DFT results

Pd9FeTi2 in P4/mmm (+3% shear strain between [001] and [100]) was studied in CHGNet 0.3.0 (machine-learned potential), where its strain energy Es equals 1.991 meV/atom and its tangential stress equals 1.422 GPa.
Within PET-OMat-S (machine-learned potential), Heusler AlCo2Nb (-1.5% uniaxial strain along [001]) is found to have a strain energy Es of 2.158 meV/atom and a uniaxial stress (+ tensile, − compressive) of -3.481 GPa.
Ge2Sn3C3 in Pm (+1.5% uniaxial strain along [100], other dimensions held) was studied in PET-OMAD-S (machine-learned potential), where its strain energy Es equals 1.941 meV/atom and its uniaxial stress (+ tensile, − compressive) equals 2.312 GPa.
Cu4PdSr in P-6m2 (-1.5% biaxial strain in the (0001) plane) was studied in PET-MAD-S 1.6 (machine-learned potential), where its strain energy Es equals 2.864 meV/atom and its average of the two in-plane principal stresses (tension taken as positive) equals -1.959 GPa.
Sn2MoZrS8 in C2/m (+1.2% uniaxial strain along [100]) was studied in PET-MAD-S 1.6 (machine-learned potential), where its strain energy Es equals 0.764 meV/atom and its uniaxial stress (+ tensile, − compressive) equals 0.879 GPa.
Ag2CaSrAsP in P-3m1 (+3% biaxial strain in the (0001) plane, other dimensions held) was studied in SevenNet-0 (machine-learned potential), where its strain energy Es equals 20.23 meV/atom and its average of the two in-plane principal stresses (tension taken as positive) equals 4.314 GPa.
Within GFN1-xTB (tight binding), AlGaIn4N6 in P3 (+1.5% shear strain between [11-20] and [1-100]) is found to have a strain energy Es of 0.229 meV/atom and a tangential stress of 0.529 GPa.
Within GGA-PBEsol, Hf3Ti3CoSeS in P-6 (-1.6% biaxial strain in the (0001) plane) (remark: doubtful) is found to have a strain energy Es of 6.250 meV/atom.
scheelite strontium tungsten oxide in I41/a (+3% uniaxial strain along [110]) was studied in optB88-vdW, where its strain energy Es equals 4.018 meV/atom and its uniaxial stress (+ tensile, − compressive) equals 2.753 GPa.
Within DFT-LDA, MgIn2 in I4/mmm (+4.5% uniaxial strain along [110]) (remark: doubtful) is found to have a strain energy Es of 2.039 meV/atom.
Within r²SCAN, AlLaTeSe in Pm (-2.25% uniaxial strain along [010], other dimensions held) is found to have a strain energy Es of 4.405 meV/atom and a uniaxial stress (+ tensile, − compressive) of -2.286 GPa.
C5H4N2O3S2 in P-1 (-2.4% biaxial strain in the (001) plane) was studied in rVV10, where its strain energy Es equals 1.745 meV/atom and its average of the two in-plane principal stresses (tension taken as positive) equals -1.109 GPa.
Pd2AgY3Si2Ge in Amm2 (+3% uniaxial strain along [100]) was studied in SevenNet-0 (machine-learned potential), where its strain energy Es equals 4.782 meV/atom and its uniaxial stress (+ tensile, − compressive) equals 2.638 GPa.
Within r²SCAN, CuAl2-type In2Ag (+0.5% uniaxial strain along [110]) (remark: doubtful: the k-mesh, or the interpolation on it, may be too coarse) is found to have a strain energy Es of -0.050 meV/atom and a uniaxial stress (+ tensile, − compressive) of 0.001 GPa.
Within r²SCAN, TiSi2-type Al2Ru (+2% biaxial strain in the (001) plane) is found to have a strain energy Es of 12.36 meV/atom and an average of the two in-plane principal stresses (tension taken as positive) of 6.865 GPa.
ZrPt7 in Fm-3m (-1.5% uniaxial strain along [111]) was studied in GFN1-xTB (tight binding), where its strain energy Es equals 0.541 meV/atom and its uniaxial stress (+ tensile, − compressive) equals -0.813 GPa.
moganite (silicon(IV) oxide) (-1.6% biaxial strain in the (010) plane) was studied in non-SCC DFTB (tight binding), where its strain energy Es equals 1.094 meV/atom and its average of the two in-plane principal stresses (tension taken as positive) equals -0.919 GPa.
HfZrS3 in C2/m (+0.8% uniaxial strain along [100]) was studied in PET-MAD-S 1.6 (machine-learned potential), where its strain energy Es equals 0.492 meV/atom and its uniaxial stress (+ tensile, − compressive) equals 0.984 GPa.
Within PET-OMAD-S+D3(BJ) (machine-learned potential), ScZnGaO4 in R3m (+2.4% biaxial strain in the (0001) plane) is found to have a strain energy Es of 11.13 meV/atom and an average of the two in-plane principal stresses (tension taken as positive) of 6.386 GPa.
Within PET-MAD-S 1.6 (machine-learned potential), HgZn5Se3Te3 in P3m1 (+2.25% shear strain between [11-20] and [1-100]) is found to have a strain energy Es of 0.971 meV/atom and a tangential stress of 0.511 GPa.
Within GGA-PBEsol, Al5CuRh4 in P4/mmm (+1.2% biaxial strain in the (001) plane) is found to have a strain energy Es of 3.632 meV/atom and an average of the two in-plane principal stresses (tension taken as positive) of 3.701 GPa.
Within HSE, BaRh3Zn2 in P6/mmm (-2.4% biaxial strain in the (0001) plane) is found to have a strain energy Es of 12.98 meV/atom and an average of the two in-plane principal stresses (tension taken as positive) of -4.977 GPa.
CdSiN2 in I-42d (+1.2% biaxial strain in the (001) plane) was studied in r²SCAN, where its strain energy Es equals 2.178 meV/atom and its average of the two in-plane principal stresses (tension taken as positive) equals 2.512 GPa.
Zn7S3Se4 in Imm2 (-0.5% biaxial strain in the (001) plane) was studied in Stillinger-Weber (force field), where its strain energy Es equals 0.396 meV/atom and its average of the two in-plane principal stresses (tension taken as positive) equals -0.584 GPa.